DFT results

* Co2InGe [Fm-3m]: WC heat of formation 0.05 eV/atom
* Cd6Se5Te [C2/m], at 2 GPa: rev-vdW-DF2 theoretical energy band gap 0.00 eV